Computed values

Formula & Symmetry & Method & Energy of formation [eV/atom] \\
\hline
Sr$_2$B$_2$SiO$_7$ & P$\bar{4}$2$_1$m & PBEsol & -2.90 \\